Calculations on (1-ethyl-1,4-cyclohexadiene)(ethylbenzene)ruthenium adsorbed on a full inhibitor layer of acetylacetone (enol) (bound by Hacac → C5H7O2* + ½ H2; 2.7 per nm²) on Cu(111) (clean surface) (1.48 nm² cell) with r²SCAN+rVV10 yield a d(H_mol···C_inh), shortest of 2.56 angstrom, a precursor Ru height relative to the top of the undisturbed layer (highest heavy atom) of 3.7 angstrom and a net molecular charge in the adsorbed state (Bader partitioning) of -0.01 e.
Calculations on the reaction Ru(C5H5)Et(CO)2* + H2 → RuHEt(CO)2* + CpH on amorphous Si3N4 with 4.3 NH2 and 4.3 NH per nm², carrying the product of RuCpEt(CO)2 → RuC9H10O2* (with new covalent bonds) (1.16 nm² cell, gas at 10 Pa) with transition-state theory on rev-vdW-DF2//r²SCAN+rVV10 (remark: not checked against measurements; its edge-sharing tetrahedra may be unusually reactive; one patch of a glass that a learned potential made; the reference surface relaxed to a lower form; the slab has a lower form) yield a log10(net TOF / s⁻¹) at 150 °C, without competing reactions of -16.8, a log10(net TOF / s⁻¹) at 250 °C, without competing reactions of -13.0, a log10(net TOF / s⁻¹) at 350 °C, without competing reactions of -10.4 and a log10(net TOF / s⁻¹) at 450 °C, without competing reactions of -8.5.